In3N2P (P3m1) by HSE06 hybrid DFT => V/N 18.4 Å3/atom
Ti3PtB4 (Pmmm) by r2SCAN meta-GGA => formation energy per atom -1.06 eV per atom